First-principles data

- orthorhombic Cr2ClF5 [Pmn21, orthorhombic]: r²SCAN+U maximum magnetic moment on an individual atom 2.41 Bohr magnetons, magnetization 0.00 T, energy gain of the FM state over the most stable alternative spin configuration -21 meV per magnetic atom